| compound | symmetry | case | theory | remark | result |
|---|---|---|---|---|---|
| beryllium mercury zinc sulfide (Be2HgZnS4) | Cm | (010) surface plane, 5.5 Å film | GGA-PBEsol | - | surface energy 0.41 J/m2 |
| scandium indium aluminum nitride (Sc3In2AlN6) | Pmm2 | neutral Al_In center (site 2 of 2), 48-atom cell | r2SCAN meta-GGA | - | mean outward shift of the defect site's first shell of neighbours -0.098 Å; largest shift of a host atom 0.256 Å |
| GeAs2Te4 | R-3m | Ti_Ge center, 1 in 4 | rVV10 | doubtful: the moment doesn't fit the electron count, so bands are partly filled on this k-mesh | net spin moment of the cell 1 μB; largest spin moment on one atom 0.821 μB |
| barium gold silver germanide (BaAuAgGe2) | I-4m2 | neutral Au_i center, 25-atom cell, from the pure elements | r2SCAN meta-GGA | - | formation energy 1.73 eV |
| RhSnPb intermetallic | Ima2 | - | CHGNet 0.3.0 (machine-learned potential) | - | energy of mixing from RhSn2 and RhPb2 in the I4/mcm structure -31.93 meV/atom |
| lead zinc oxide (PbZnO2) | P4mm | 2D slab, 2 layers | r²SCAN+rVV10 | doubtful | electron affinity 3.86 eV |
| barium hafnium zirconium oxide (Ba3Hf2ZrO9) | P-3m1 | Ta_Hf center, 1 in 6 | BEEF-vdW | doubtful: the moment doesn't fit the electron count, so bands are partly filled on this k-mesh | net spin moment of the cell 0.554 μB; largest spin moment on one atom 0.153 μB |
| PtAgCuAl3 | Pmm2 | neutral Pt-on-Ag antisite, 24-atom cell, from the pure elements | PET-OMAD-S (machine-learned potential) | - | formation energy -0.86 eV |
| barium strontium indium arsenide (Ba2SrIn2As4) | P-1 | Sb_As center (3-fold site), 1 in 16 | HSE06 hybrid DFT | - | substitution energy 0.32 eV |
| VOCl | Pmmn | 2D slab, 2 layers | r²SCAN+D3(BJ) | - | magnetic moment 0.67 μB/atom |
| Mg6Hg3SeS5Te3 | P31m | - | r²SCAN+D3(BJ) | doubtful: it includes the strain energy of another functional's geometry | energy of mixing from HgMg2Se2Te and HgMg2S2Te in the P3m1 structure -1.490 meV/atom |
| B5PAs2Sb2 | Imm2 | - | HSE06 hybrid DFT | - | computed smallest direct gap 1.063 eV |
| Si13C | Imm2 | neutral V_Si center (site 3 of 7), 28-atom cell | r2SCAN meta-GGA | - | largest shift of a host atom 0.449 Å |
| hafnium zirconium cobalt arsenide (HfZrCoAs) | P2_1/m | - | GGA-PBEsol | - | elastic Debye temperature 371.6 K |
| V4Cr5 intermetallic | I4/mmm | (110) surface plane, 6.1 Å film | mBEEF | - | work function 4.85 eV |
| LaNi9In2 intermetallic | P4/mbm | (100) surface plane, 12.3 Å film | GGA-PBEsol | - | work function 4.65 eV |